First-principles data

Task: estimate the r2SCAN+SOC result for rhombohedral Y4Rh2Au (R-3m).
Answer: density of states N(E) averaged over approximately E_F ± 0.2 eV 0.560 states/eV per atom

Task: estimate the DFT (PBEsol) result for the (0001) surface of CrPd3Cu3 (P63/m) (4.4 Å film) (remark: not the ground state).
Answer: density of states N(E) averaged over approximately E_F ± 0.2 eV 0.788 states/eV per atom, spin polarisation in the vicinity of the Fermi level 50.72 % and largest on-site spin moment 3.228 Bohr magnetons

Task: estimate the DFT (PBEsol) result for a (110) surface slab of Pd2AgGa (approximately 8 Å thick, with Cu on the outermost Ag sites) (remark: doubtful).
Answer: density of states N(E) averaged over approximately E_F ± 0.2 eV 0.364 states/eV per atom

Task: estimate the HISS result for a (111) surface slab of WMo (approximately 7 Å thick, with Ta on the outermost W sites).
Answer: density of states N(E) averaged over approximately E_F ± 0.2 eV 0.405 states/eV per atom

Q: What does HISS give for the (010) surface of orthorhombic NbPtSi (Pnma) (7.6 Å thick film)?
A: The density of states N(E) averaged over approximately E_F ± 0.2 eV is 0.568 states/eV per atom.

Task: estimate the hybrid DFT (HSE06) result for the (110) surface of monoclinic BaSr3Cu2 (C2/m) (4.2 Å thick film).
Answer: density of states N(E) averaged over approximately E_F ± 0.2 eV 0.719 states/eV per atom

Q: What does MGGAC give for the (110) surface of tetragonal ZrTiPdIn (P4mm) (8.5 Å thick film)?
A: The density of states N(E) averaged over approximately E_F ± 0.2 eV is 1.034 states/eV per atom.

Q: What does DFT-LDA give for the (101) surface of tetragonal Ag9Cu (P4/mmm) (11.3 Å thick film)?
A: The density of states N(E) averaged over approximately E_F ± 0.2 eV is 0.282 states/eV per atom.

Task: estimate the hybrid DFT (HSE06) result for tetragonal Sc5RuPd4 (P4/mmm).
Answer: density of states N(E) averaged over approximately E_F ± 0.2 eV 0.419 states/eV per atom

Task: estimate the DFT (PBEsol) result for CaRhSi (P4/nmm).
Answer: density of states N(E) averaged over approximately E_F ± 0.2 eV 0.476 states/eV per atom

Q: What does DFT (PBEsol) give for the (100) surface of tetragonal Pd2Cu2InSn (I4mm) (5.6 Å thick film)?
A: The density of states N(E) averaged over approximately E_F ± 0.2 eV is 0.387 states/eV per atom.

Q: What does DFT (r2SCAN) give for the (100) surface of tetragonal LaMnFeSi2 (I-4m2) (5.9 Å thick film)?
A: The density of states N(E) averaged over approximately E_F ± 0.2 eV is 0.404 states/eV per atom, the spin polarisation in the vicinity of the Fermi level is -12.80 % and the largest on-site spin moment is 3.619 Bohr magnetons.